Calculated properties

formula & symmetry & case & functional & result \\
\hline
skutterudite IrAs$_3$ (3 1 0) & - & top layer As, then 2 As and 2 As and, on the other side, top layer As, then 2 Ir & r2SCAN meta-GGA & avg. surface energy γ$_s$ 1.43 J m⁻²; half the trace of the mean surface stress tensor (tensile positive) -0.2 N/m \\
Pr$_5$GeSi$_2$ (1 1 0) & I4/mcm & top layer a half-occupied layer of Pr$_2$Ge$_2$, then 2 Pr & r2SCAN meta-GGA & change in distance of the outermost Pr atoms from the slab midplane on relaxation 0.04 Å; change in distance of the outermost Ge atoms from the slab midplane on relaxation -0.32 Å \\
Al$_4$Fe$_5$Si (0 0 1) & P4/mmm & top layer Al, then Fe, Al, Fe, Al and Fe & r2SCAN meta-GGA & WF 4.38 eV \\
4H-SiC & P63mc & Ge on Si's site next to interstitial H & HSE06 hybrid DFT & binding energy E$_b$ for ($\mathrm{Ge_{Si}}$–$\mathrm{H_{i}}$)$^{+1}$ formed from $\mathrm{Ge_{Si}}^{0}$ + $\mathrm{H_{i}}^{+1}$ (> 0 is attractive) 0.04 eV; binding energy E$_b$ for ($\mathrm{Ge_{Si}}$–$\mathrm{H_{i}}$)$^{-1}$ formed from $\mathrm{Ge_{Si}}^{0}$ + $\mathrm{H_{i}}^{-1}$ (> 0 is attractive) -0.03 eV \\